Ru self-diffusion along the Σ13 (31-40)[0001] symmetric tilt grain boundary in hcp Ru | RPBE (remark: the same calculation in r2SCAN missed its lab check) | E_f(V_Ru): 1.33 eV | formation energy E_f of the Ru self-interstitial defect: 1.90 eV